Q: What does PBEsol on r2SCAN geometries give for sodium diffusing by the vacancy mechanism in dinickel silicide (Ni2Si) (space group Pnma, No. 62) (replacing nickel, paired with a nickel vacancy, b the shortest and c the longest axis) (remark: the same calculation in r2SCAN missed its lab check)?
A: The extrinsic diffusion activation energy (fixed vacancy concentration) is 1.26 eV.

Q: What does PBEsol on r2SCAN geometries give for Hf migration by the vacancy mechanism in IrAl (space group Pm-3m) (on Al's site, paired with a vacancy of Al) (remark: the same calculation in r2SCAN missed its lab check)?
A: The extrinsic diffusion activation energy (fixed vacancy concentration) is 3.33 eV.

Q: What does r²SCAN give for Sc migration by the vacancy mechanism in RuTi (space group Pm-3m) (on Ti's site, paired with a vacancy of Ti) (remark: this method missed its lab check; an upper bound)?
A: The extrinsic diffusion activation energy (fixed vacancy concentration) is 2.65 eV.

Q: What does r²SCAN give for Co migration by the vacancy mechanism in RuSi (space group Pm-3m) (on Ru's site, paired with a vacancy of Ru) (remark: this method missed its lab check; an upper bound)?
A: The extrinsic diffusion activation energy (fixed vacancy concentration) is 3.70 eV.

Task: estimate the PBEsol on r2SCAN geometries result for zinc diffusing by the vacancy mechanism in niobium mononitride (NbN) (space group P-6m2, No. 187) (occupying the Nb lattice site, associated with a missing Nb atom) (remark: the same calculation in r2SCAN missed its lab check).
Answer: extrinsic diffusion activation energy (fixed vacancy concentration) 2.01 eV

Q: What does optB86b-vdW on r2SCAN geometries give for tin diffusing by the vacancy mechanism in ditantalum carbide (Ta2C) (space group P-3m1, No. 164) (occupying the Ta lattice site, associated with a missing Ta atom) (remark: the same calculation in r2SCAN missed its lab check)?
A: The extrinsic diffusion activation energy (fixed vacancy concentration) is 2.91 eV.

Q: What does r²SCAN give for lanthanum diffusing by the vacancy mechanism in niobium(IV) carbide (NbC) (space group Fm-3m, No. 225) (occupying the Nb lattice site, associated with a missing Nb atom) (remark: this method missed its lab check; may not be converged with the cell's size; an upper bound)?
A: The extrinsic diffusion activation energy (fixed vacancy concentration) is 3.78 eV.

Q: What does r²SCAN give for calcium diffusing by the vacancy mechanism in purple gold (AuAl2) (space group Fm-3m, No. 225) (occupying the Al lattice site, associated with a missing Al atom) (remark: this method missed its lab check; may not be converged with the cell's size)?
A: The extrinsic diffusion activation energy (fixed vacancy concentration) is 0.48 eV.

Task: estimate the RPBE on r2SCAN geometries result for Ca migration by the vacancy mechanism in Ti5Si3 (space group P63/mcm) (on Ti's site, paired with a vacancy of Ti) (remark: the same calculation in r2SCAN missed its lab check; an upper bound).
Answer: extrinsic diffusion activation energy (fixed vacancy concentration) 2.51 eV

Q: What does r²SCAN give for iridium diffusing by the vacancy mechanism in titanium disilicide (TiSi2) (space group Cmcm, No. 63) (substituting for Si, with an Si vacancy partner, cell setting a < c < b) (remark: this method missed its lab check)?
A: The extrinsic diffusion activation energy (fixed vacancy concentration) is 1.45 eV.

Task: estimate the r²SCAN result for sodium diffusing by the vacancy mechanism in niobium disilicide (NbSi2) (space group P6222, No. 180) (occupying the Si lattice site, associated with a missing Si atom) (remark: this method missed its lab check).
Answer: extrinsic diffusion activation energy (fixed vacancy concentration) 0.76 eV

Q: What does RPBE on r2SCAN geometries give for gallium diffusing by the vacancy mechanism in AlMo3 (space group Pm-3n, No. 223) (from substitutional Ga on the Mo sublattice plus an Mo vacancy, the most stable pair having Ga on an Al site) (remark: the same calculation in r2SCAN missed its lab check; an upper bound)?
A: The extrinsic diffusion activation energy (fixed vacancy concentration) is 2.10 eV.